DFT results

Crystal & Symmetry & System & Theory & Result \\
\hline
Ag5Zr & P4/mmm, No. 123 & - & r²SCAN+rVV10 & near-Fermi-level density of states (DOS, window half-width ≈ 0.4 eV) 0.484 states/eV per atom \\
NiRu2W & I4/mmm, No. 139 & lattice parameters set to WCo2Ni values & SevenNet-0 (machine-learned potential) & lowest ω_opt(Γ) (< 0 if imaginary) 169.7 1/cm \\